First-principles data

compound	system	theory	remark	nearest-neighbour distance of the O atom (O–W) [angstrom]	qB(O), the net Bader charge [e]
interstitial O in a stack of orthorhombic Hf0.5Zr0.5O2 between W(001) electrodes with 6.0 more O per nm²	within the electrode, d = 3.0 Å from interface 1, 7.5×10¹³ cm^-2	r²SCAN	one site in one model	1.96	-1.31